Calculated properties

Formula & Symmetry & System & Method & Density of states within about 0.2 eV of the Fermi level [states/eV per atom] \\
\hline
In₂SnGeP₄ & No. 42 & (001) biaxial strain, ε = -3% & HSE06 & 0.085 \\